Simulation summary

At the HSE06 level, the $\mathrm{V_{O}}$–$\mathrm{V_{O}}$ complex in alpha-quartz silica (charge -1, spin 1/2, about C2 symmetry, nucleus: O with 2 Si at 1.61 to 1.67 Å, 3.61 Å from the atom with the most spin, mean of 2 alike) shows an isotropic ¹⁷O hyperfine constant A$_{iso}$ of -6.12 MHz, an anisotropic ¹⁷O hyperfine coupling constant b (A∥ = a + 2b) of -0.91 MHz, an electric quadrupole interaction constant eQV_zz/h of O-17 of -5.73 MHz, an EFG asymmetry parameter η of 0.13, a spin density integrated over the atom's Voronoi cell of 0.005 electrons and a s-projected spin magnetization within the atom's PAW sphere of 0.001 electrons.
At the r2SCAN on HSE06 geometries level, the $\mathrm{V_{O}}$–$\mathrm{H_{i}}$ complex in HZO (HfZrO$_{4}$) in Pc (polar orthorhombic phase, Hf and Zr in alternate (001) planes, charge -2, spin 1/2, on the O site with 1 Hf and 2 Zr at a mean 2.11 Å, about C1 symmetry, nucleus: O with 1 Hf at 2.09 Å and 2 Zr at 2.10 to 2.13 Å, 3.59 Å from the atom with the most spin) (remark: in a test radical the isotropic part was over 25% off the all-electron value) shows an isotropic ¹⁷O hyperfine constant A$_{iso}$ of -7.85 MHz and an anisotropic ¹⁷O hyperfine coupling constant b (A∥ = a + 2b) of -3.87 MHz.
At the DD-PBE0 on HSE06 geometries level, the $\mathrm{C_{Al}}$–$\mathrm{V_{Al}}$ complex in alpha-alumina (charge 0, spin 1, about C1 symmetry, nucleus: O with 4 Al at 1.86 to 2.04 Å, 6.26 Å from the atom with the most spin) (remark: the ground state is unsure) shows an isotropic ¹⁷O hyperfine constant A$_{iso}$ of -14.9 MHz, an anisotropic ¹⁷O hyperfine coupling constant b (A∥ = a + 2b) of -10.2 MHz, an electric quadrupole interaction constant eQV_zz/h of O-17 of 3.07 MHz and a spin density integrated over the atom's Voronoi cell of 0.114 electrons.
According to DD-PBE0 on HSE06 geometries, $\mathrm{Sc_{Hf}}$ in monoclinic hafnium oxide (charge 0, spin 1/2, about C1 symmetry, nucleus: O with 2 Hf at 2.14 to 2.23 Å and 1 Sc at 2.19 Å, with the most spin) (remark: a lower, rearranged state exists) has an isotropic ¹⁷O hyperfine constant A$_{iso}$ of -42.0 MHz, an anisotropic ¹⁷O hyperfine coupling constant b (A∥ = a + 2b) of -119 MHz, an electric quadrupole interaction constant eQV_zz/h of O-17 of -14.1 MHz and a spin density integrated over the atom's Voronoi cell of 0.804 electrons.